Calculations on Li4CrH4O in I4/m with r2SCAN meta-GGA yield a ρ of 2.11 g/cm3, a decomposition energy ΔEd (compound minus competing phases) of 46 meV/atom and a crystal binding energy relative to isolated atoms of 2.98 eV atom⁻¹. As measured, Y2Si2O7 (C2/m) has a density of 4.02 g/cm³ (β, theoretical (X-ray) density). Calculations on beta-Y2Si2O7 with r2SCAN meta-GGA yield a ρ of 4.01 g/cm3, a decomposition energy ΔEd (compound minus competing phases) of -23 meV/atom and a crystal binding energy relative to isolated atoms of 6.91 eV atom⁻¹. Calculations on KSb(AsO4)2 in P-3 with r2SCAN meta-GGA yield a ρ of 3.93 g/cm3, a decomposition energy ΔEd (compound minus competing phases) of -10 meV/atom and a crystal binding energy relative to isolated atoms of 4.17 eV atom⁻¹. With r2SCAN meta-GGA, we obtain for the cesium chromium chloride CsCrCl3 in Pm-3m a ρ of 3.77 g/cm3, a decomposition energy ΔEd (compound minus competing phases) of 13 meV/atom, a crystal binding energy relative to isolated atoms of 3.42 eV atom⁻¹ and a D(EF) of 0.18 per eV per atom. Calculations on YTl2 in I41/amd with r2SCAN meta-GGA yield a ρ of 10.29 g/cm3, a decomposition energy ΔEd (compound minus competing phases) of 11 meV/atom, a crystal binding energy relative to isolated atoms of 3.13 eV atom⁻¹ and a D(EF) of 0.58 per eV per atom. Calculations on the tantalum nickel phosphide Ta5NiP2 in Ima2 with r2SCAN meta-GGA yield a ρ of 14.05 g/cm3, a decomposition energy ΔEd (compound minus competing phases) of 33 meV/atom, a crystal binding energy relative to isolated atoms of 7.09 eV atom⁻¹ and a D(EF) of 0.46 per eV per atom. Calculations on the thallium lutetium mercury selenide TlLuHgSe3 in P-1 with rev-vdW-DF2 yield a ρ of 8.14 g/cm3. Calculations on the zirconium tantalum selenide ZrTaSe in P4/nmm with r2SCAN+rVV10 yield a ρ of 9.69 g/cm3, a decomposition energy ΔEd (compound minus competing phases) of 132 meV/atom, a crystal binding energy relative to isolated atoms of 6.61 eV atom⁻¹ and a D(EF) of 0.54 per eV per atom. With r2SCAN+U, we obtain for the mercury manganese uranium oxide Hg2MnUO6 in C2 a ρ of 7.17 g/cm3 and a decomposition energy ΔEd (compound minus competing phases) of 107 meV/atom. Calculations on the thallium mercury telluride Tl2HgTe2 in I-42d with r2SCAN+rVV10 yield a ρ of 8.28 g/cm3 and a crystal binding energy relative to isolated atoms of 2.32 eV atom⁻¹. With r2SCAN+rVV10, we obtain for the thorium manganese phosphide ThMn4P2 in P42/mnm a ρ of 7.97 g/cm3, a decomposition energy ΔEd (compound minus competing phases) of 24 meV/atom, a crystal binding energy relative to isolated atoms of 4.62 eV atom⁻¹ and a D(EF) of 0.67 per eV per atom. With r2SCAN meta-GGA, we obtain for the lanthanum manganese germanide LaMnGe3 in P63/mmc a ρ of 6.81 g/cm3, a decomposition energy ΔEd (compound minus competing phases) of 47 meV/atom, a crystal binding energy relative to isolated atoms of 4.27 eV atom⁻¹ and a D(EF) of 0.42 per eV per atom. With r2SCAN meta-GGA, we obtain for the manganese nickel copper silicide Mn4Ni3Cu3Si2 in Amm2 a ρ of 7.22 g/cm3, a decomposition energy ΔEd (compound minus competing phases) of 3 meV/atom, a crystal binding energy relative to isolated atoms of 4.32 eV atom⁻¹ and a D(EF) of 0.29 per eV per atom. Experimentally, LuAgSe2 (orthorhombic, AgErSe2 type, P212121) has a density of 7.64 g/cm³ (X-ray density). Calculations on LuAgSe2 in P3m1 with r2SCAN meta-GGA yield a ρ of 7.16 g/cm3 and a crystal binding energy relative to isolated atoms of 4.40 eV atom⁻¹. With r2SCAN meta-GGA, we obtain for the uranium beryllium carbide UBe2C2 in P-3m1 a ρ of 9.02 g/cm3, a decomposition energy ΔEd (compound minus competing phases) of 82 meV/atom, a crystal binding energy relative to isolated atoms of 5.85 eV atom⁻¹ and a D(EF) of 0.48 per eV per atom. With r2SCAN meta-GGA, we obtain for the potassium thallium chloride KTlCl4 in I41/a a ρ of 3.47 g/cm3, a decomposition energy ΔEd (compound minus competing phases) of -27 meV/atom and a crystal binding energy relative to isolated atoms of 2.73 eV atom⁻¹. Calculations on the manganese chromium oxide Mn2CrO4 in C2/c with r2SCAN+U yield a ρ of 4.88 g/cm3 and a decomposition energy ΔEd (compound minus competing phases) of 12 meV/atom. With r2SCAN meta-GGA, we obtain for the lanthanum gadolinium chloride LaGdCl6 in P-1 a ρ of 4.09 g/cm3, a decomposition energy ΔEd (compound minus competing phases) of 4 meV/atom and a crystal binding energy relative to isolated atoms of 4.66 eV atom⁻¹. With r2SCAN meta-GGA, we obtain for filled skutterudite ThRu4P12 a ρ of 6.36 g/cm3, a decomposition energy ΔEd (compound minus competing phases) of -16 meV/atom and a crystal binding energy relative to isolated atoms of 5.00 eV atom⁻¹. Calculations on RbVF6 in F-43m with r2SCAN+rVV10 yield a ρ of 2.85 g/cm3, a decomposition energy ΔEd (compound minus competing phases) of 57 meV/atom and a crystal binding energy relative to isolated atoms of 4.46 eV atom⁻¹. Calculations on CsHgSbTe3 in Cc with r2SCAN+rVV10 yield a ρ of 6.34 g/cm3, a decomposition energy ΔEd (compound minus competing phases) of -15 meV/atom and a crystal binding energy relative to isolated atoms of 2.48 eV atom⁻¹. Calculations on Cs2ZnCl2F2 in Pnma with r2SCAN+rVV10 yield a ρ of 3.86 g/cm3 and a crystal binding energy relative to isolated atoms of 3.51 eV atom⁻¹. Calculations on the calcium thorium hafnium oxide Ca2ThHfO6 in P21/c with r2SCAN meta-GGA yield a ρ of 6.88 g/cm3, a decomposition energy ΔEd (compound minus competing phases) of 108 meV/atom and a crystal binding energy relative to isolated atoms of 6.97 eV atom⁻¹. Calculations on the copper zinc technetium oxide Cu2ZnTcO6 in P1 with r2SCAN meta-GGA yield a ρ of 6.03 g/cm3, a decomposition energy ΔEd (compound minus competing phases) of 115 meV/atom and a crystal binding energy relative to isolated atoms of 4.39 eV atom⁻¹. With r2SCAN meta-GGA, we obtain for the magnesium aluminum sulfide MgAl2S4 in I-4 a ρ of 2.21 g/cm3, a decomposition energy ΔEd (compound minus competing phases) of 6 meV/atom and a crystal binding energy relative to isolated atoms of 4.35 eV atom⁻¹. Calculations on SrCaSe2 in R-3m with r2SCAN meta-GGA yield a ρ of 4.17 g/cm3, a decomposition energy ΔEd (compound minus competing phases) of 10 meV/atom and a crystal binding energy relative to isolated atoms of 4.57 eV atom⁻¹. Calculations on Ba2Ag5Zn5 in Amm2 with r2SCAN meta-GGA yield a ρ of 7.35 g/cm3, a decomposition energy ΔEd (compound minus competing phases) of 5 meV/atom, a crystal binding energy relative to isolated atoms of 2.37 eV atom⁻¹ and a D(EF) of 0.48 per eV per atom. With r2SCAN+U+rVV10, we obtain for MgFeOCl3 in P21/m a ρ of 2.86 g/cm3 and a decomposition energy ΔEd (compound minus competing phases) of 48 meV/atom. In experiments on WBe2 (P63/mmc), the density is 10.744 g/cm³ (X-ray density). With r2SCAN meta-GGA, we obtain for C14 WBe2 a ρ of 10.75 g/cm3, a decomposition energy ΔEd (compound minus competing phases) of -97 meV/atom, a crystal binding energy relative to isolated atoms of 5.51 eV atom⁻¹ and a D(EF) of 0.31 per eV per atom. With r2SCAN+rVV10, we obtain for La2O2(CO3) in Cm a ρ of 5.49 g/cm3, a decomposition energy ΔEd (compound minus competing phases) of 51 meV/atom and a crystal binding energy relative to isolated atoms of 6.84 eV atom⁻¹. With r2SCAN meta-GGA, we obtain for Ta4VGeC4 in P3m1 (treated as non-magnetic) a ρ of 12.55 g/cm3, a crystal binding energy relative to isolated atoms of 7.69 eV atom⁻¹ and a D(EF) of 0.40 per eV per atom. With r2SCAN+rVV10, we obtain for Cs2BeB2O5 in Imm2 a ρ of 3.69 g/cm3, a decomposition energy ΔEd (compound minus competing phases) of 148 meV/atom and a crystal binding energy relative to isolated atoms of 5.66 eV atom⁻¹.